First-principles data

Calculations on the reaction Ir(CH2CHCHCH2)(Cp)* → Ir(CH2CHCCH2)(Cp)* + H* on Ir(211) precovered with 1.6 (Cp) per nm² (A = 1.82 nm²) with rev-vdW-DF2 (remark: this method missed its lab check on clean surfaces' barriers) yield an activation energy from the adsorbed reactant of 0.88 eV and an energy of the activated complex relative to the reactant in the gas phase of -2.92 eV.

Calculations on an In atom (neighbours O at 2.10, 2.11, 2.23 and 2.51 Å; H at 1.79 Å; nearest metal In at 3.30 Å; 1.79 Å from the defect) at interstitial H (charge -1; as H on metal; nearest metals In at 1.8 Å, Ga at 2.3 Å, In at 2.9 Å, In at 2.9 Å and In at 3.7 Å) in amorphous oxide with a metal composition of In:Ga:Zn = 10:1:1 with HSE06 on r²SCAN geometries (remark: such values missed their lab check, which had only other elements; a learned potential made the glass; usually not the lowest form at this charge) yield a ¹¹⁵In NMR quadrupolar coupling parameter C_Q of -363 MHz and an asymmetry parameter η of the electric field gradient tensor of 0.71.

With r²SCAN molecular dynamics, we obtain for a recoil event initiated on the antimony sublattice of GaSb (space group F-43m, #216) (primary knock-on atom with 4 bonds to gallium, 0 K simulation cell of 144 atoms, launched roughly 3° off [-1-1-1] and 3° from head-on toward a bonded neighbor, launch line passing 0.1 Å from the gallium atom 2.6 Å ahead) (remark: not checked against measurements) a total formation energy of the relaxed defects left by a recoil of 8.29 eV of 4.07 eV.

Calculations on antipolar Pbca Hf0.5Zr0.5O2 co-doped with 3.12% Sc on the cation sublattice and 1.56% H on the anion sublattice (stress-free, Zr16Hf15ScO63H SQS supercell, one configuration) with r²SCAN+rVV10 yield a mean Bader net atomic charge on scandium of 2.11 e, a mean Bader net atomic charge on hafnium of 2.73 e, a mean Bader net atomic charge on zirconium of 2.69 e, a mean Bader net atomic charge on oxygen of -1.35 e and a mean Bader net atomic charge on hydrogen of -0.65 e.